DFT results

PBEsol on HSE06 geometries run on baddeleyite-type HfO₂, Ti incorporated on the Hf sublattice complexed with Al incorporated on the Hf sublattice, charge 0, spin 1/2, about C1 symmetry, nucleus: Hf with 7 O at 2.02 to 2.26 Å, 2.26 Å from the atom with the most spin (remark: a lower, rearranged state exists) finished: spin-up minus spin-down electron count in the atom's Voronoi cell = -0.009 electrons
DD-PBE0 on HSE06 geometries run on 4H-SiC, Ti incorporated on the Si sublattice complexed with Cl incorporated on the C sublattice, 4H polytype, charge -1, spin 1, on the quasi-cubic site of C and the quasi-cubic site of Si, about Cs symmetry, nucleus: Ti with 4 C at 2.05 to 2.47 Å and 1 Cl at 2.37 Å, part of the defect and with the most spin finished: spin-up minus spin-down electron count in the atom's Voronoi cell = 1.216 electrons